- Nb₃₃B₆N₁₄ (101̄0) [P321]: PBEsol surface energy 3.0 J/m²
- Al₄Cr₄V₃Nb (011̄3) [P3̄m1]: r²SCAN surface energy 2.2 J/m²